{"compound": "Magnéli phase tetravanadium heptoxide", "method": "DFT-r2SCAN", "maximum atomic magnetic moment μ_max [μB]": 1.29, "Js [T]": 0.64, "absolute spin polarisation at the Fermi level [%]": 100, "lowest energy among non-FM spin configurations, referenced to FM [meV per magnetic atom]": 28}
{"compound": "Pd5B2", "space_group": "C2/c, monoclinic", "system": "(110) facet", "method": "RPBE", "work function φ [eV]": 4.4}